* Rh(111) surface under thermal ALD of Rh with [RhCl(PF3)2]2 and CH3CH2OH supplied in turn, doses: 10 Pa for 2 s then 100 Pa for 10 s, with 5 s purges: a mean-field microkinetic model on RPBE//rev-vdW-DF2 (worse than guessing on published processes) (remark: this model missed its lab check; unlimited, CVD-like growth from an endless supply of gas) net Rh growth per cycle (300 °C) 0.73 atoms/nm², net Rh growth per cycle (400 °C) 10 atoms/nm²
* thermal ALD of RhSi on Si-terminated MnP-type RhSi(011) (b < a < c) using [RhCl(PF3)2]2 followed by SiH2Cl2, doses: 10 Pa for 2 s then 100 Pa for 10 s, with 5 s purges: a mean-field microkinetic model on optB88-vdW//rev-vdW-DF2 (worse than guessing on published processes) (remark: this model missed its lab check; growth from the precursor alone may be false; some by-products' volatility is assumed; saturation is unsure, as dense layers rebuild the surface; self-limited growth; the amount may depend on the film's assumed reach) net Rh growth per cycle (300 °C) 7.5 atoms/nm², net Si growth per cycle (300 °C) 7.6 atoms/nm², net Rh growth per cycle (400 °C) 29 atoms/nm², net Si growth per cycle (400 °C) 33 atoms/nm²